DFT results

hybrid DFT (HSE06) gives a (11-20)-oriented Sr2AsI surface (space group R-3m, no. 166) (9.1 Å film) an ionization potential (IP) of 3.84 eV.